* amorphous TiO2 with 4.1 OH per nm², reaction O-H* + MoO2Cl2 → O-MoO2Cl* + HCl at a full inhibitor layer of 3-hexyne (bound by hexyne + H* → C6H11*; 2.7 per nm²), 1.46 nm² cell: r2SCAN+rVV10 (remark: an unconfirmed saddle; one patch of a glass that a learned potential made) Bader charge of the reacting H atom at the transition state 0.46 e, Bader charge of the reacting Mo atom at the transition state 2.60 e, Bader charge of the reacting Cl atom at the transition state -0.51 e
* amorphous Si₃N₄ with 4.3 NH₂ and 4.3 NH per 100 Å² of surface, reaction N-H* + MoCl5 → N-MoCl4* + HCl at a full inhibitor layer of hexafluoroacetylacetone (enol) (bound by Hhfac + NH2* → C5HO2F6* + NH3; 1.7 per nm²), slab cell with a surface area of 1.16 nm²: r2SCAN+rVV10 (remark: one patch of a glass that a learned potential made; the slab has a lower form) Bader charge of the reacting H atom at the transition state 0.45 e, Bader charge of the reacting Mo atom at the transition state 2.10 e, Bader charge of the reacting Cl atom at the transition state -0.59 e
* OH-terminated disordered RuO₂ layer on Ru(0001) at 3.8 OH/nm², modelling native ruthenium oxide, reaction O-H* + RuO4 → O* and (RuO4·H)*, slab cell with a surface area of 1.57 nm²: r2SCAN+rVV10 (remark: one patch of a glass that a learned potential made; other bonds change too) Bader charge of the reacting H atom at the transition state 0.63 e
* a-SiO₂ with an OH site density of 4.1 sites/nm², reaction O-H* + InMe3 → O-InMe2* + CH4 (InMe3 = trimethylindium), slab cell with a surface area of 1.45 nm²: r2SCAN+rVV10 (remark: one patch of a glass that a learned potential made; the slab has a lower form) Bader charge of the reacting H atom at the transition state 0.50 e, Bader charge of the reacting In atom at the transition state 1.34 e, Bader charge of the reacting C atom at the transition state -0.47 e
* Cu₂O(100) model of the Cu native oxide, with 5.6 bridging OH sites per nm², reaction C4H12NOSi* + H2O → C4H13NOSi + OH* at a full inhibitor layer of bis(dimethylamino)dimethylsilane (bound by SiMe2(NMe2)2 + H* → SiC4H12N* + C2H7N; 1.4 per nm²), slab cell with a surface area of 1.43 nm²: r2SCAN+rVV10 (remark: the saddle may be that of another motion) Bader charge of the reacting H atom at the transition state 0.60 e
* hydroxylated α-Al₂O₃(0001) with 15.3 bridging OH/nm², reaction O-H* + Hf(NEt2)4 → O-Hf(NEt2)3* + HNEt2 (first ligand exchange), lateral cell area of 1.37 nm²: r2SCAN+rVV10 Bader charge of the reacting H atom at the transition state 0.55 e, Bader charge of the reacting Hf atom at the transition state 2.50 e, Bader charge of the reacting N atom at the transition state -1.20 e
* TiN (100), bare, reaction [C4H10O3Si]H* + MoO2Cl2 → [C4H10O3Si]MoOCl2(OH)* at a full inhibitor layer of butyltrihydroxysilane (bound by Si(nBu)(OH)3 → SiC4H11O3* + ½ H2; 5.6 per nm²), slab cell with a surface area of 1.78 nm²: r2SCAN+rVV10 Bader charge of the reacting H atom at the transition state 0.61 e, Bader charge of the reacting Mo atom at the transition state 2.26 e
* a-HfO₂ with an OH site density of 6.7 sites/nm², reaction O-H* + Hf(OtBu)4 → O-Hf(OtBu)3* + tBuOH (Hf(OtBu)4 = tetrakis(tert-butoxo)hafnium) at a full inhibitor layer of bis(dimethylamino)dimethylsilane (bound by SiMe2(NMe2)2 + H* → SiC4H12N* + C2H7N; 1.7 per nm²), slab cell with a surface area of 1.19 nm²: r2SCAN+rVV10 (remark: a surface atom is drawn up, over an unknown barrier; an unconfirmed saddle; one patch of a glass that a learned potential made) Bader charge of the reacting H atom at the transition state 0.60 e, Bader charge of the reacting Hf atom at the transition state 2.65 e